Computed values

crystal  system  functional  remark  result
Al(CH3)3I adsorbed on Al-terminated θ-CuAl2(001)  -  rev-vdW-DF2  some starts fell apart, so it may be short-lived  q$_{ads}$ (Bader) -0.82 e; adsorption-induced work function change at a coverage of one adsorbate per 1.46 nm² 0.32 eV; upper end of the adsorbate's harmonic vibrational spectrum 3072 cm⁻¹
nickel segregated at the Mo(001)∥TiN(001) coincidence interface  substituting on the most compressed Mo site, one solute atom per 0.79 nm², matched at 8:9 surface cells, rotated by 45°, TiN strained by -0.7% and -0.7%  r2SCAN  not checked against measurements; an idealized interface, with no sites tried inside the TiN  solute binding energy relative to a substitutional site in bulk Mo, negative if bound -1.25 eV
aqueous conversion of [MoF2(OH)3(H2O)]⁻ (distorted octahedral, triplet) to [MoF2(OH)3]⁻ (trigonal bipyramidal, triplet)  balanced by liquid water  PBE0-D3(BJ)/SMD//B3LYP-D4 with no outer waters  not checked against measurements  standard-state Gibbs free energy change (25 °C) -16.5 kJ mol⁻¹
hydroxylated α-Al$_2$O$_3$(0001) slab carrying 15.3 bridging OH groups per square nanometer of surface  Hf atom (bonded to 4 F, and to 3 O of the surface) of intact adsorbed HfF4, coverage 0.73 per nm²  HSE06 ΔSCF on r²SCAN+rVV10 geometries  not checked against measurements; less sure for a transition metal in a compound  hafnium 4f7/2 core-electron binding energy shift (ΔCEBE) from Hf bonded to 4 F in gaseous HfF$_4$ -4.43 eV
SiO$_2$(101) surface (α-cristobalite) bearing 4.9 OH/nm² as single silanols  reaction O-Ru(EtCp)* + H2O + H2O → O-Ru(OH)* + EtCpH + H2O (co-reactant's ligand exchange; following O-H* + Ru(EtCp)(dmpd) → O-Ru(EtCp)* + Hdmpd; the grafted Ru is bonded to one O and one OH of the surface; dmpd = 2,4-dimethylpentadienyl), 1.63 nm² cell  transition-state theory on r²SCAN+rVV10  this method missed its lab check on barriers; a lower path may exist; a spin crossing wasn't calculated; the products lie above the transition state  log10 of the surface reaction rate constant in s⁻¹, starting from the adsorbed state, at 100 °C -3.4; log10 of the surface reaction rate constant in s⁻¹, starting from the adsorbed state, at 200 °C 0.0; log10 of the surface reaction rate constant in s⁻¹, starting from the adsorbed state, at 300 °C 2.2; log10 of the surface reaction rate constant in s⁻¹, starting from the adsorbed state, at 400 °C 3.7
gaseous Al(CF3)2  name: bis(trifluoromethyl)aluminium  r²SCAN-D4//ωB97X-D3(BJ)  not checked against measurements  VIE 9.01 eV; adiabatic ionization energy (AIE) including structural rearrangement of the cation 5.25 eV; vertical first electron affinity 1.85 eV; electron affinity E(optimized neutral) − E(optimized anion) 2.39 eV; anion VDE 2.77 eV
gas-phase dissociation BMe2(NHtBu) → BMe(NHtBu) + CH3  -  B2GP-PLYP-D3(BJ)//ωB97X-D3(BJ)  not checked against measurements  BDE at 0 K 4.20 eV
V_O near the a-Al$_2$O$_3$/a-SiO$_2$ interface  2.6 Å into the amorphous Al2O3 from interface 1, total charge +1, reaction: H in the O vacancy → the vacancy + H on a nearby anion  r²SCAN + harmonic transition-state theory  one path at one site in one model; only H's modes are counted; no tunnelling; not checked against measurements  k$_f$,H/k$_f$,D at 125 °C 1.7; k$_f$,H/k$_f$,D at 400 °C 1.6